Computed values

Calculations on Cu$_4$Mg$_3$S$_5$Se$_2$ in R3m with GGA-PBEsol yield a volume of 19.9 Å³ per atom.